Simulation summary

PET-OMAD-S (machine-learned potential) predicts that KInSn (F-43m) has an atomic volume of 32.4 Å3/atom.